Calculated properties

* junction between AgNbO3 and NaSb0.75Ta0.25O3 on LSAT(001): a dielectric-dependent hybrid with spin–orbit coupling (remark: this method failed a lab check: barrier for electrons) CBO (NaSb0.75Ta0.25O3 relative to AgNbO3) 0.825 eV
* junction between PbTiO3 and CaSnO3 on AgNbO3(001): a dielectric-dependent hybrid with spin–orbit coupling (remark: this method failed a lab check: barrier for electrons) CBO (CaSnO3 relative to PbTiO3) 0.766 eV
* junction between GaSb0.5P0.5 and AlP on GaAs0.61P0.39(001): HSE06 with spin–orbit coupling CBO (AlP relative to GaSb0.5P0.5) -0.557 eV, calculated energy gap of AlP 2.05 eV
* junction between InAs and AlSb on GaSb(110): HSE06 with spin–orbit coupling CBO (AlSb relative to InAs) 1.42 eV, VBO (InAs relative to AlSb) -0.242 eV, calculated energy gap of InAs 0.253 eV, calculated energy gap of AlSb 1.43 eV [experiment: the interface of AlSb with InAs: conduction band offset = 1.35 eV (AlSb's edge is the higher, 300 K); the interface of InAs with AlSb: valence band offset = 0.11 eV (AlSb's edge is the higher, 300 K)]
* junction between GaSb0.8125As0.1875 and AlAs on In0.36Ga0.64As(110): HSE06 with spin–orbit coupling CBO (AlAs relative to GaSb0.8125As0.1875) 0.0781 eV, VBO (GaSb0.8125As0.1875 relative to AlAs) 1.31 eV, calculated energy gap of GaSb0.8125As0.1875 0.487 eV, calculated energy gap of AlAs 1.87 eV
* InAs0.9375Sb0.0625/In0.4375Ga0.5625Sb on InAs(001): HSE06 with spin–orbit coupling CBO (In0.4375Ga0.5625Sb relative to InAs0.9375Sb0.0625) 0.789 eV, VBO (InAs0.9375Sb0.0625 relative to In0.4375Ga0.5625Sb) -0.669 eV, calculated energy gap of InAs0.9375Sb0.0625 0.212 eV, calculated energy gap of In0.4375Ga0.5625Sb 0.333 eV
* In0.125Ga0.875As0.125Sb0.875/In0.375Al0.625Sb on GaSb(001): HSE06 with spin–orbit coupling CBO (In0.375Al0.625Sb relative to In0.125Ga0.875As0.125Sb0.875) 0.650 eV, VBO (In0.125Ga0.875As0.125Sb0.875 relative to In0.375Al0.625Sb) 0.126 eV, calculated energy gap of In0.125Ga0.875As0.125Sb0.875 0.404 eV, calculated energy gap of In0.375Al0.625Sb 1.18 eV
* junction between Ga0.6875In0.3125As and Ga0.875In0.125As on InP(001): HSE06 with spin–orbit coupling CBO (Ga0.875In0.125As relative to Ga0.6875In0.3125As) 0.0952 eV, VBO (Ga0.6875In0.3125As relative to Ga0.875In0.125As) -0.0679 eV, calculated energy gap of Ga0.6875In0.3125As 0.589 eV, calculated energy gap of Ga0.875In0.125As 0.616 eV